Simulation summary

Crystal  Symmetry  Method  Remark  Highest Γ-point phonon frequency [cm^-1]
tetragonal La2Cr2O3Se2  I4/mmm  PBEsol  not the ground state; without LO-TO splitting  444
orthorhombic Sr2PdPtGe6  Amm2  PBEsol  without LO-TO splitting  241